Calculated properties

When a neutral Cl monovacancy in rhombohedral CdCl2 [R-3m] (48-atom supercell, Cd-rich conditions) is calculated with r2SCAN+D3(BJ)-ATM (remark: doubtful: it includes the strain energy of another functional's geometry), the E_form is 1.8 eV.

We ran PET-MAD-S 1.6 (machine-learned potential) on orthorhombic ordered Sn0.25Si0.75 (0 1 0) [Fmm2] (H-capped slab of thickness 19.3 Å) and found that its γ (relative to bulk and molecular H2) is 0.385 J m⁻².

When a neutral Cl monovacancy (next to 1 Ge and 1 Hg) in orthorhombic Cs2HgGeCl6 [Amm2] (pure-element reservoirs, 30-atom supercell) is calculated with r²SCAN (remark: doubtful: it includes the strain energy of another functional's geometry), the E_form is 1.9 eV.

We ran MEAM (force field) on cubic Co3Mn [Pm-3m] and found that its average volume per atom is 11 A^3/atom.

When chalcopyrite CaGeN2 is calculated with GGA-PBEsol, the cell parameter a is 5.419 angstrom, the lattice parameter c is 7.100 angstrom, the density is 4.483 g/cm³, the mean nearest-neighbour distance is 2.004 angstrom and the Ge–neighbour distance averaged over the 4 closest atoms is 1.871 angstrom. Measurements on CaGeN2 (I-42d) find a = 5.426, c = 7.154 Å (chalcopyrite).

When a neutral Co monovacancy in orthorhombic CoNiGe2 [Pmn2_1] (calculated in a cell of 32 atoms) is calculated with GGA-PBE, the average outward relaxation of the first-neighbor shell around the defect is -0.004 angstrom and the maximum host-atom displacement is 0.198 angstrom.

When a Zn-on-Ga substitution (site 3 of 4) in trigonal InGa2N3 [P3m1] (1 of 12 replaced) is calculated with GGA-PBEsol, the calculated widest gap in the density of states around EF is 0.411 eV and the calculated E_LUMO − E_HOMO is 0.000 eV.

We ran GGA-PBEsol on hexagonal Pd2As (10-10) (thickness t = 11.6 Å) and found that its density of states within about 0.2 eV of the Fermi energy is 0.470 states/eV per atom.

When NaLiAg8Cl10 [P-1] is calculated with GFN1-xTB (tight binding) (remark: doubtful: it relaxed to a cell whose proportions differ from the given one's by over 8%), the hole effective mass mh* harmonically averaged over directions is 3.054 mₑ, the G_Hill is 9.58 GPa, the E_VRH is 26.94 GPa, the largest normal-mode wavenumber at the simulation cell's Brillouin-zone center is 316.9 cm^-1, the formation energy referenced to the C2/m phases of NaAg4Cl5 and LiAg4Cl5 is -7.805 meV atom⁻¹ and the Poisson's ratio from the Hill-averaged bulk and shear moduli is 0.406.

When brookite TiO2 (0 1 0) (thickness t = 4.6 Å) is calculated with Buckingham (force field), the surface energy is 2.1 J m⁻². Measurements on TiO2 (brookite, Pbca) find a mean surface energy of 1 J/m² (calorimetry).

We ran GGA-PBEsol on a neutral Co monovacancy in rhombohedral Ru2CoNiAl4 [R-3m] (calculated in a cell of 32 atoms) (remark: doubtful) and found that its density of states within about 0.4 eV of the Fermi energy is 0.282 states/eV per atom.

We ran GGA-PBEsol on monoclinic CoNiSi4 (0 0 1) [C2/m] (thickness t = 6.4 Å) and found that its work function φ is 5.0 eV.